[DFT-r2SCAN] Hf at the fcc Cu Σ5 (210)[001] symmetric tilt GB, solute on the Cu site 1.1 Å away from the interface plane, boundary area of 0.86 nm² per solute atom (remark: this method missed its lab check): dopant or impurity segregation energy, bulk Cu substitutional site as zero (negative if trapped) = -0.13 eV